Simulation summary

[RPBE] Si at the Σ11 (113)[1-10] symmetric tilt grain boundary in bcc W, 1.0 solute atoms per nm² (remark: the same calculation in r2SCAN missed its lab check): strongest-binding-site segregation energy, relative to the most stable site in bulk W (negative if bound) = -1.71 eV